Computed values

PtIr₃Ge₄ [Pm, No. 6], neutral vacancy on the platinum sublattice, 32-site supercell by r2SCAN meta-GGA => mean radial shift ⟨Δr⟩ of the defect's first neighbours (negative if inward) -0.058 angstrom, maximum host-atom displacement Δr_max 0.221 angstrom
Ca2BiI [R-3m], neutral Bi vacancy, 28-atom cell by r2SCAN meta-GGA => mean radial shift ⟨Δr⟩ of the defect's first neighbours (negative if inward) -0.061 angstrom, maximum host-atom displacement Δr_max 0.073 angstrom
Fe₂SrBa₃O₉ [P3̄m1, No. 164], neutral vacancy on the iron sublattice, 45-site supercell by r2SCAN meta-GGA (remark: not the ground state; doubtful: the result may have an error that comes from the set-up or the analysis) => mean radial shift ⟨Δr⟩ of the defect's first neighbours (negative if inward) -0.012 angstrom
AlSr₃O [Pm3̄m, No. 221], neutral vacancy on the strontium sublattice, 40-site supercell by r2SCAN meta-GGA => mean radial shift ⟨Δr⟩ of the defect's first neighbours (negative if inward) 0.157 angstrom, maximum host-atom displacement Δr_max 0.199 angstrom
Al₂PtBa [R3m, No. 160], neutral vacancy on the barium sublattice, 32-site supercell by r2SCAN meta-GGA => mean radial shift ⟨Δr⟩ of the defect's first neighbours (negative if inward) -0.019 angstrom, maximum host-atom displacement Δr_max 0.908 angstrom
α-MoB₂, neutral vacancy on the molybdenum sublattice, 24-site supercell by r2SCAN meta-GGA => mean radial shift ⟨Δr⟩ of the defect's first neighbours (negative if inward) -0.044 angstrom, maximum host-atom displacement Δr_max 0.047 angstrom
Al₂CrTi₃C₂ [P3m1, No. 156], neutral vacancy on the titanium sublattice (site 1 of 3), 32-site supercell by DFT (PBEsol) => mean radial shift ⟨Δr⟩ of the defect's first neighbours (negative if inward) 0.018 angstrom, maximum host-atom displacement Δr_max 0.063 angstrom
ZnCd₂MgTe₄ [Pmm2, No. 25], neutral vacancy on the magnesium sublattice, 32-site supercell by r2SCAN meta-GGA => mean radial shift ⟨Δr⟩ of the defect's first neighbours (negative if inward) -0.199 angstrom, maximum host-atom displacement Δr_max 0.239 angstrom
Ta₃HfC₂ [P6₃/mmc, No. 194], neutral vacancy on the hafnium sublattice, 48-site supercell by r2SCAN meta-GGA => mean radial shift ⟨Δr⟩ of the defect's first neighbours (negative if inward) -0.018 angstrom, maximum host-atom displacement Δr_max 0.071 angstrom
Rh₉La₃B₂Ge [P3̄m1, No. 164], neutral vacancy on the lanthanum sublattice (site 2 of 2), 30-site supercell by r2SCAN meta-GGA => mean radial shift ⟨Δr⟩ of the defect's first neighbours (negative if inward) -0.021 angstrom, maximum host-atom displacement Δr_max 0.119 angstrom
W2Re2SSe7 [P1], neutral Se vacancy (site 6 of 7), 24-atom cell by r²SCAN+rVV10 => mean radial shift ⟨Δr⟩ of the defect's first neighbours (negative if inward) 0.038 angstrom, maximum host-atom displacement Δr_max 0.291 angstrom
InGa3Al2Sb6 [C2], neutral Sb-on-Ga antisite (site 1 of 3), 36-atom cell by r2SCAN meta-GGA => mean radial shift ⟨Δr⟩ of the defect's first neighbours (negative if inward) 0.259 angstrom, maximum host-atom displacement Δr_max 0.417 angstrom
anti-Ruddlesden–Popper Bi₂Ca₄O, neutral vacancy on the calcium sublattice (10-fold site), 35-site supercell by r2SCAN meta-GGA (remark: doubtful: a label or description may not fit the structure that was computed) => mean radial shift ⟨Δr⟩ of the defect's first neighbours (negative if inward) 0.352 angstrom
InPtMg₂Sr [I4mm, No. 107], neutral vacancy on the strontium sublattice, 25-site supercell by r2SCAN meta-GGA => mean radial shift ⟨Δr⟩ of the defect's first neighbours (negative if inward) -0.358 angstrom, maximum host-atom displacement Δr_max 1.560 angstrom
GaNi₂GeO₆ [R3, No. 146], neutral vacancy on the oxygen sublattice (site 1 of 2), 40-site supercell by r2SCAN meta-GGA => mean radial shift ⟨Δr⟩ of the defect's first neighbours (negative if inward) 0.031 angstrom, maximum host-atom displacement Δr_max 0.184 angstrom
In5As2Sb3 [C2/m], neutral Sb vacancy (site 1 of 2), 30-atom cell by r2SCAN meta-GGA => mean radial shift ⟨Δr⟩ of the defect's first neighbours (negative if inward) 0.187 angstrom, maximum host-atom displacement Δr_max 0.205 angstrom
InNiRh₂C [P4/mmm, No. 123], neutral vacancy on the indium sublattice, 30-site supercell by r2SCAN meta-GGA => mean radial shift ⟨Δr⟩ of the defect's first neighbours (negative if inward) 0.061 angstrom, maximum host-atom displacement Δr_max 0.110 angstrom
Zr4NbN5 [R-3m], neutral N vacancy (site 3 of 3), 30-atom cell by r2SCAN meta-GGA => mean radial shift ⟨Δr⟩ of the defect's first neighbours (negative if inward) 0.058 angstrom, maximum host-atom displacement Δr_max 0.063 angstrom
Ga₄In₃P₄As₃ [R3m, No. 160], neutral vacancy on the gallium sublattice (next to 4 As), 42-site supercell by r2SCAN meta-GGA => mean radial shift ⟨Δr⟩ of the defect's first neighbours (negative if inward) -0.578 angstrom, maximum host-atom displacement Δr_max 2.163 angstrom
NbAlMg₄O₈ [F4̄3m, No. 216], neutral vacancy on the niobium sublattice, 56-site supercell by r2SCAN meta-GGA => mean radial shift ⟨Δr⟩ of the defect's first neighbours (negative if inward) 0.304 angstrom, maximum host-atom displacement Δr_max 0.304 angstrom
Cu₄Mg₂Ca [I4/mmm, No. 139], neutral antisite calcium on the magnesium sublattice, 28-site supercell by r2SCAN meta-GGA => mean radial shift ⟨Δr⟩ of the defect's first neighbours (negative if inward) 0.144 angstrom, maximum host-atom displacement Δr_max 0.257 angstrom
Ga₂In₅P₆As [R3m, No. 160], neutral vacancy on the indium sublattice (site 1 of 5), 42-site supercell by DFT (PBEsol) => mean radial shift ⟨Δr⟩ of the defect's first neighbours (negative if inward) -0.317 angstrom, maximum host-atom displacement Δr_max 0.407 angstrom
TiNb [I4/mmm], neutral Nb vacancy (site 2 of 2), 32-atom cell by r2SCAN meta-GGA => mean radial shift ⟨Δr⟩ of the defect's first neighbours (negative if inward) -0.190 angstrom, maximum host-atom displacement Δr_max 0.316 angstrom
Co₄IrTa [F4̄3m, No. 216], neutral vacancy on the cobalt sublattice, 24-site supercell by r2SCAN meta-GGA => mean radial shift ⟨Δr⟩ of the defect's first neighbours (negative if inward) -0.104 angstrom, maximum host-atom displacement Δr_max 0.114 angstrom
GaPt₂Mg [P4/mmm, No. 123], neutral vacancy on the platinum sublattice, 32-site supercell by r2SCAN meta-GGA => mean radial shift ⟨Δr⟩ of the defect's first neighbours (negative if inward) -0.032 angstrom, maximum host-atom displacement Δr_max 0.115 angstrom
Pt₂Rh [I4/mmm, No. 139], neutral vacancy on the platinum sublattice, 27-site supercell by r2SCAN meta-GGA => mean radial shift ⟨Δr⟩ of the defect's first neighbours (negative if inward) -0.074 angstrom, maximum host-atom displacement Δr_max 0.084 angstrom
GaTi₃C [Pm3̄m, No. 221], neutral vacancy on the carbon sublattice, 40-site supercell by r2SCAN meta-GGA => mean radial shift ⟨Δr⟩ of the defect's first neighbours (negative if inward) -0.054 angstrom, maximum host-atom displacement Δr_max 0.054 angstrom
MoWS₃Se [Imm2, No. 44], neutral vacancy on the molybdenum sublattice (site 2 of 2), 24-site supercell by r²SCAN+D3(BJ) => mean radial shift ⟨Δr⟩ of the defect's first neighbours (negative if inward) 0.016 angstrom, maximum host-atom displacement Δr_max 0.055 angstrom
Hf2TaSe3Te3 [P3m1], neutral Ta-on-Hf antisite (next to 6 Te), 36-atom cell by r²SCAN+D3(BJ) => mean radial shift ⟨Δr⟩ of the defect's first neighbours (negative if inward) -0.042 angstrom, maximum host-atom displacement Δr_max 0.044 angstrom
Sn₃AgPd₁₂ [P4/mmm, No. 123], neutral antisite silver on the tin sublattice (site 1 of 2), 32-site supercell by r2SCAN meta-GGA => mean radial shift ⟨Δr⟩ of the defect's first neighbours (negative if inward) 0.012 angstrom, maximum host-atom displacement Δr_max 0.055 angstrom
CuAgYMg [F4̄3m, No. 216], neutral vacancy on the magnesium sublattice, 32-site supercell by r2SCAN meta-GGA => mean radial shift ⟨Δr⟩ of the defect's first neighbours (negative if inward) 0.102 angstrom, maximum host-atom displacement Δr_max 0.129 angstrom
Si4GeSn3 [Amm2], neutral Si vacancy (site 1 of 3), 32-atom cell by DFT (PBEsol) => mean radial shift ⟨Δr⟩ of the defect's first neighbours (negative if inward) -0.574 angstrom, maximum host-atom displacement Δr_max 2.155 angstrom